Simulation summary

## electron-impact dissociative attachment of RuBr2(CO)2 gas forming RuBr(CO)2 and Br⁻
PBE0-D3(BJ)//ωB97X-D3(BJ) results
remark: not checked against measurements
thermochemical threshold energy at 0 K: -0.80 eV

## 3C-SiC (F-43m) with N on 3.12% of the C sites (1.5×10²¹ cm⁻³), periodic array of neutral dopants, at the undoped r2SCAN lattice, no spin-orbit coupling
LAK on r²SCAN geometries results
remark: the same calculation in HSE06 missed its lab check
optical effective mass (undoped host with as many electrons in rigid bands): 0.379 m_e
unscreened plasma energy (undoped host with as many electrons in rigid bands): 2.34 eV

## amorphous gallium-zinc oxide (5:1 Ga:Zn), O atom (bonded to 2 Ga at 1.77 to 1.79 Å), defect-free quenched configuration #1
r²SCAN with semicore states results
remark: such values missed their lab check; a learned potential made the glass
quadrupole coupling C_Q of ¹⁷O: 5.58 MHz

## boron–iodine neutral-atom pair in isolation, pair energy minus the sum of the isolated-atom energies, lowest state found
scalar-relativistic r²SCAN results
remark: not checked against measurements
interaction energy (1.8 Å apart): -2.588 eV
interaction energy (2 Å apart): -3.628 eV

## SiClF* dissociation to SiCl* + F* over the Ru/Si-terminated CsCl-type RuSi(110) slab
harmonic transition-state theory on rev-vdW-DF2 results
remark: this method missed its lab check on barriers
log10 of the forward rate constant in s⁻¹ (200 °C): 4.5
log10 of the forward rate constant in s⁻¹ (300 °C): 5.9
log10 of the forward rate constant in s⁻¹ (400 °C): 6.8
log10 of the backward rate constant in s⁻¹ (300 °C, per site at unit coverages): 11.8

## WSe2 (4 ML, layer sequence AbA BcB AbA BcB), stacking order: bottom → top, anions: uppercase, doping: symmetric dual gate, carrier temperature: 300 K, geometry: fixed
rev-vdW-DF2 with spin-orbit coupling results
remark: not checked against measurements
share of the carriers on layer 3 from the bottom with 1×10¹³ holes per cm²: 0.19
share of the carriers on layer 4 from the bottom with 1×10¹³ holes per cm²: 0.32
share of the carriers on layer 1 from the bottom with 0.3×10¹³ holes per cm²: 0.10
share of the carriers on layer 2 from the bottom with 0.3×10¹³ holes per cm²: 0.40
share of the carriers on layer 3 from the bottom with 0.3×10¹³ holes per cm²: 0.22
share of the carriers on layer 4 from the bottom with 0.3×10¹³ holes per cm²: 0.28

## the reaction NiCp2(g) + 2/3 Si3H8(g) → NiSi2(s) + 2 CpH(g) + 5/3 H2(g)
CCSD(T) with measured sublimation enthalpies and rev-vdW-DF2's formation energy of the solid results
reaction enthalpy at 298 K: -1.91 eV

## amorphous phase of In-Ga-Zn-O with 3:1:1 cation stoichiometry, In atom (bonded to 6 O; 3.97 Å from the defect) at an O vacancy holding one H (charge -1; as H on metal; the missing O was bonded to 3 In; nearest metals In at 1.8 Å, In at 2.0 Å, In at 2.5 Å, Zn at 2.6 Å and In at 3.6 Å)
r2SCAN results
remark: not checked against measurements; a learned potential made the glass; metals trap two of the electrons, and in HSE06 such forms are almost never as stable as charge +1; without the cell's charged background, about 0.2 eV higher per unit of positive charge; with the core hole its sign may differ
initial-state In 1s binding-energy shift (relative to its element's mean in the defect-free film): 0.06 eV
initial-state In 1s binding-energy shift (relative to the same atom without the defect): -0.03 eV

## SiI2CH2CHCH2(a) → CH2CHCH2(a) + SiI2(a) at the Si-terminated CoSi2(111) surface
optB88-vdW//rev-vdW-DF2 results
remark: not checked against measurements
reaction energy (each species adsorbed separately): 0.17 eV

## gas-phase dissociation Ir(thd)(CO)2 → Ir(CO)2 + thd, thd: 2,2,6,6-tetramethyl-3,5-heptanedionato
B2GP-PLYP-D3(BJ)//ωB97X-D3(BJ) results
remark: not checked against measurements
bond dissociation energy at 0 K: 4.92 eV

## Ti-doped antipolar orthorhombic Pbca Hf0.5Zr0.5O2 with 9.38% of the cation sites occupied by Ti, zero stress, one Zr15Hf14Ti3O64 special quasirandom structure (SQS)
r²SCAN+rVV10 results
volume per cation site: 32.76 Å³

## beta-Si3N4, Ga on the Si site, charge 0, spin 1/2, about Cs symmetry, nucleus: Si with 4 N at 1.68 to 1.76 Å, 3.48 Å from the atom with the most spin, mean of 2 alike
r²SCAN on HSE06 geometries results
remark: the isotropic part lacks core polarization
isotropic ²⁹Si hyperfine coupling a: 5.23 MHz
axial ²⁹Si hyperfine coupling b (A∥ = a + 2b): -0.35 MHz

## Si-substituted HfO2 in the antipolar orthorhombic Pbca structure (6.25% of cation sites) with uncompensated vacancies on 3.12% of the O sublattice, zero stress, one Hf30Si2O62 special quasirandom structure (SQS)
r2SCAN results
remark: not checked against measurements
energy relative to the polar Pca21 phase: 5.0 meV per formula unit

## rupture of the Si–O linkage in an anionic cluster model of borosilicate glass, SiF3-OB(OH)3⁻, by HF with water as solvent, plus 3 explicit H2O, etchant conc. 1 M, proceeding associatively
ωB97M-V/SMD//B3LYP-D4 results
remark: this method missed its lab check
gas-phase electronic part of the Gibbs energy barrier at 25 °C: 22.8 kJ/mol
continuum solvation part of the Gibbs energy barrier at 25 °C: 2.0 kJ/mol
zero-point part of the Gibbs energy barrier at 25 °C: -3.5 kJ/mol
thermal enthalpy part of the Gibbs energy barrier at 25 °C: -1.2 kJ/mol
entropic (-TΔS) part of the Gibbs energy barrier at 25 °C: 3.4 kJ/mol

## adsorbate-free Ni(111)
r²SCAN ΔSCF on r²SCAN+rVV10 geometries results
remark: its calibration, in a metal, may not carry over
core-level Ni 2p3/2 binding energy (interior line, in the bulk, from the Fermi level, calibrated to one measured line): 852.14 eV

## adsorbate-free Ru(0001), surface Ru atom (bonded to 9 Ru, and to B and Cl of the adsorbate; 0.1 Å above the adsorbate-free surface's top heavy atom; one of 2 alike) beside reacted BCl3 (split into BCl2 (on Ru) and Cl (on Ru)), adsorbed at a surface density of 0.99 × 10¹⁴ per cm²
RPBE ΔSCF on r²SCAN+rVV10 geometries results
remark: its lab check passed, but had no case like this; other products may be lower
core-level Ru 3d5/2 binding energy (from the Fermi level, calibrated to one measured line): 279.79 eV
core-level Ru 3d5/2 binding-energy shift (relative to the substrate's own line): -0.21 eV

## Si, substitutional Er, defect charge -1, Er in a relaxed off-site position, scattering by free carriers excluded, 1e20 defects per cm³
PBEsol (partly with r²SCAN force constants) + T-matrix and Boltzmann transport results
remark: the same calculation in r2SCAN missed its lab check on dopants that give free carriers; from a small supercell, whose images affect the defect strongly; rough, as it relaxed to another structure than r2SCAN's; that move may be an artifact of one k-point; rough, as its distortion may be an artifact of one k-point
mean phonon-defect scattering rate from the force-constant change alone (1 THz): 1.0 ns⁻¹
mean phonon-defect scattering rate from the force-constant change alone (1.5 THz): 9.6 ns⁻¹
mean phonon-defect scattering rate from the force-constant change alone (2 THz): 290 ns⁻¹
mean phonon-defect scattering rate from the force-constant change alone (3 THz): 230 ns⁻¹
mean phonon-defect scattering rate from the force-constant change alone (4 THz): 170 ns⁻¹
mean phonon-defect scattering rate from the force-constant change alone (6 THz): 150 ns⁻¹

## N2 on TiN(111) capped by 1 ML O in the N lattice sites of the next layer, molecularly adsorbed at 1.08 per nm²
vdW-DF2 results
remark: not checked against measurements; an idealized termination
adsorption energy (negative if bound): -0.12 eV

## Cl-terminated α-cristobalite SiO2(101) (4.9 Cl nm⁻²), etch step (*O)3SiCl + HF(g) + HF(g) → (*O)3SiF + HCl(g) + HF(g) (HF replacing Cl, with a second HF as the proton's relay), 1.63 nm² slab model
HSE06-D3(BJ)//r²SCAN+rVV10 results
computed gap of the thin slab with its surface states (before the step): 7.76 eV
highest occupied level of the slab (before the step, relative to vacuum): -9.28 eV
lowest unoccupied level of the slab (before the step, relative to vacuum): -1.51 eV
computed gap of the thin slab with its surface states (at the transition state): 7.53 eV
computed gap of the thin slab with its surface states (after the step, with any gaseous product gone): 7.75 eV
highest occupied level of the slab (after the step, with any gaseous product gone, relative to vacuum): -9.32 eV

## GaAs (space group F-43m), inclusion of four hexagonally stacked layers on (111), both faces together
LDA on r²SCAN geometries results
remark: not checked against measurements
fault energy: 107 mJ/m²

## Ni(CO)4 on Ni/Si-terminated NiSi(111) with 2.6 preadsorbed H atoms/nm², lateral cell area: 1.16 nm²
rev-vdW-DF2 results
remark: this method missed its lab check on clean surfaces; an adsorbed state may be short-lived
adsorption energy (negative if bound): -0.86 eV
change in adsorption energy from the clean surface (positive if weaker): 0.29 eV

## otherwise H-covered Ge(001)-2×1, with its top layer of Si, reaction Cl* + H* → HCl(g) (recombinative desorption) at neighbouring atoms of two dimers in one row (Si-Cl and Si-H), 2.56 nm² cell
transition-state theory on rev-vdW-DF2//r²SCAN+rVV10 results
remark: r2SCAN+rVV10 missed its lab check on barriers; a state with two lone dangling bonds may have a lower, spin-polarized form; the products lie above the transition state; the saddle may be that of another motion
log10 of the rate constant of crossing the barrier in s⁻¹ (300 °C): -9.2
log10 of the rate constant of crossing the barrier in s⁻¹ (400 °C): -5.9
log10 of the rate constant of crossing the barrier in s⁻¹ (500 °C): -3.3

## phosphorus–chromium neutral-atom pair in isolation, lowest-lying state found, unrestricted orbitals
scalar-relativistic MP2 results
remark: less sure, as one determinant describes the pair poorly; unlike r2SCAN's
net number of unpaired spins (1.1 Å apart): 5

## Al2O3 in non-crystalline form, reaction Al-O + H2 → Al-H + H-O of one molecule with one Al-O bond, single representative site, initially r(Al–O) = 1.83 Å, 5 O on the attacked Al, 3 Al on the leaving O, angles to the bond 98°/107°, transition state
r²SCAN+rVV10 results
remark: a learned potential made the glass
Bader charge of the attacked Al: 2.46 e
Bader charge of the leaving O: -1.47 e
Bader charge of the molecule's attacking H: -0.75 e
Bader charge of the transferred H: 0.61 e